r2SCAN + SOC run on Fe1 Ni14 V1 [#123] finished: orbital moment per V atom (M ∥ c) = -0.020 μ_B, orbital moment per Fe atom (M ∥ c) = 0.053 μ_B, mL(Fe) with spins along the a direction = 0.050 μ_B
r²SCAN run on Co1 Nb1 Pt2 [#123] finished: electric field gradient Vzz at Pt = -1.89 ×10²¹ V/m², electric field gradient asymmetry η at the platinum nucleus = 0.11
r²SCAN run on Bi1 O3 Sm3 [#12] finished: ΔHf = -2.98 eV/atom
HSE run on SnGeTe2 [R3m], Ga on Ge's site finished: (+/0) charge transition level above the VBM = 0.01 eV, (+/0) charge transition level below the CBM = 0.27 eV, (0/-) charge transition level above the VBM = 0.11 eV, (0/-) charge transition level below the CBM = 0.17 eV
r²SCAN run on O12 Ti3 W2 [#60] finished: effective mass of the electron polaron = 2.5 m_e
r2SCAN+rVV10 with HSE06 band edges run on Si3Ge (110) [diamond structure (100)]/BiOF (001) junction (remark: this method missed its lab check) finished: conduction band discontinuity ΔEc (positive if higher in Si3Ge) = -0.62 eV
r²SCAN run on Tm5Ir4Si10 [P4/mbm] finished: electric field gradient Vzz at Ir = -8.49 ×10²¹ V/m², electric field gradient asymmetry η at the iridium nucleus = 0.48, magnitude of CQ(Ir) = 167 MHz, frequency of the uppermost Ir NQR line = 86.9 MHz
r2SCAN+rVV10 run on Ti3B4 (001)/SiO2 (001) (P41212) finished: interface dipole (ID) = -0.95 eV
r²SCAN run on IrSb3 [Im-3], at 300 K finished: phonon frequency at which cumulative κ_lat reaches 50% of the total = 42 1/cm, phonon frequency at which cumulative κ_lat reaches 90% of the total = 111 1/cm
r²SCAN run on Ga2 In1 Pt1 [#63] finished: electric field gradient Vzz at Pt = -9.71 ×10²¹ V/m², electric field gradient asymmetry η at the platinum nucleus = 0.88
r²SCAN run on Ir9 Ni1 Ru2 [#123] finished: Curie–Weiss temperature = -5.7 K
r2SCAN with HSE06 band edges run on K5Y2Si4O13F [P21/m], Ba on K's site, site 2e at 0.3 0.25 0.49, in the growth that favours it most (remark: further charges may be stable) finished: formation energy for EF in the middle of the band gap = -0.67 eV
r²SCAN run on Cr1 Rh2 Zn1 [#123] finished: Curie–Weiss temperature = -291 K
r2SCAN with HSE06 band edges run on BaWO4 [P21/c], K on Ba's site, site 4e at 0.5 0.56 0.85 finished: (+/0) charge transition level above the VBM = 1.04 eV
r²SCAN run on Au1 Cu1 Sc1 [#107] finished: electric field gradient Vzz at Au = -17.9 ×10²¹ V/m²
r2SCAN+rVV10 run on Ge1 Hg1 Na2 S4 [#82] finished: electric field gradient Vzz at Hg = 10.4 ×10²¹ V/m², electric field gradient asymmetry η at the mercury nucleus = 0.01, magnitude of CQ(Hg) = 97.7 MHz, frequency of the uppermost Hg NQR line = 48.8 MHz
r²SCAN run on Lu1 O9 P3 [#9], T/K = 300 finished: frequency at 50% cumulative lattice thermal conductivity for 100 nm grains = 46 1/cm, frequency at 90% cumulative lattice thermal conductivity for 100 nm grains = 427 1/cm
r2SCAN+U run on Bi2 In1 Ni1 O6 [#7] finished: √⟨u_a²⟩ of In at 298 K = 0.073 Å, rms vibrational amplitude of In in the b direction at 298 K = 0.067 Å, u_rms of In along c at 298 K = 0.070 Å, √⟨u_a²⟩ of O at 298 K = 0.085 Å, rms vibrational amplitude of O in the b direction at 298 K = 0.089 Å, u_rms of O along c at 298 K = 0.088 Å
r²SCAN run on alpha-quartz BeF2 [#152], T/K = 300 finished: frequency at 50% cumulative lattice thermal conductivity for 100 nm grains = 98 1/cm
HSE06 + SOC run on BiInS3 [Pnma] finished: intrinsic electrical conductivity in the a direction divided by the relaxation time at 900 K = 6.5e-05 ×10¹⁸ per Ω m s, ratio of b-axis electrical conductivity to relaxation time at 900 K without doping = 0.00019 ×10¹⁸ per Ω m s, undoped conductivity σ along lattice vector c divided by scattering time τ at 900 K = 9.2e-05 ×10¹⁸ per Ω m s
HSE run on arsenopyrite-type RhP2 [P21/c], O on P's site, site 4e at 0.34 0.62 0.13 (remark: further charges may be stable) finished: (+/0) charge transition level above the VBM = 0.38 eV, (+/0) charge transition level below the CBM = 0.44 eV
r2SCAN + SOC run on Ge1 Te1 Zr1 [#129] (remark: The undoped crystal's own electrons and holes change the coefficient by 10 μV/K or more up to 10²¹ per cm³ at 300 K, up to 10²¹ at 600 K and up to 10²¹ at 900 K, and the second set's often at heavier doping and lower temperature too. Those values, of which some even have their sign reversed, hang on the overlap, and on giving electrons and holes the same relaxation time. r2SCAN can close a real gap. HSE06 gives these bands no gap) finished: intrinsic a-axis thermopower at 300 K = 1 uV/K, intrinsic a-axis thermopower at 600 K = 0 uV/K, intrinsic a-axis thermopower at 900 K = 3 uV/K
r²SCAN run on Ir1 Ru3 [#25], 193Ir Mössbauer spectrum finished: Mössbauer quadrupole splitting of iridium = -0.32 mm/s, electric field gradient Vzz at Ir = -2.02 ×10²¹ V/m², electric field gradient asymmetry η at the iridium nucleus = 0.49
r2SCAN+rVV10 run on Rb3AuBrCl [P21/m], 197Au Mössbauer spectrum finished: Mössbauer quadrupole splitting of gold = 0.29 mm/s, electric field gradient Vzz at Au = 2.69 ×10²¹ V/m², electric field gradient asymmetry η at the gold nucleus = 0.34
r2SCAN with HSE06 band edges run on monoclinic double perovskite Sr2CaMoO6, Co substituting for Mo, in the growth limit that most favours this defect finished: energy of formation for net charge +1 with the electron chemical potential at the VBM = 1.32 eV
r2SCAN + SOC run on Pd4 Rh1 V5 [#123] finished: E_MCA = 0.016 meV per magnetic atom
r2SCAN + SOC run on Fe2 Pt1 [#141] finished: orbital moment per Pt atom (M ∥ c) = 0.088 μ_B, mL(Pt) with spins along the a direction = 0.086 μ_B
r2SCAN + SOC run on Ca3 H2 Pb1 [#63] (remark: The undoped crystal's own electrons and holes change the coefficient by 10 μV/K or more up to 10¹⁸ per cm³ at 300 K, up to 10¹⁹ at 600 K and up to 10¹⁹ at 900 K, and the second set's often at heavier doping and lower temperature too. Those values hang on the gap, and on giving electrons and holes the same relaxation time. r2SCAN usually makes a gap too narrow. HSE06 gives these bands a gap of 0.26 eV) finished: thermoelectric power of the undoped crystal parallel to the b axis at 600 K = -137 uV/K, thermoelectric power of the undoped crystal parallel to the b axis at 900 K = -125 uV/K
r²SCAN run on Ir1 Sc1 Zn2 [#139] finished: electric field gradient Vzz at Ir = -1.58 ×10²¹ V/m², electric field gradient asymmetry η at the iridium nucleus = 0.00
HSE run on amorphous O-Zr (33.3 at.% Zr, balance O), Fe substituting for Zr (remark: this method failed its lab check; a learned potential made the glass; the carrier often lies away from the defect) finished: std. dev. of the -2/-3 charge transition level (above VBM, over sites) = 0.21 eV
r2SCAN+rVV10 run on Ag2 Au1 Te2 [#12] finished: visible light transmittance of a 10 nm film = 38 %
r2SCAN + SOC run on Co5 Pt1 [#123] finished: anisotropy constant K = -0.65 MJ/m³, E_MCA = -0.057 meV per magnetic atom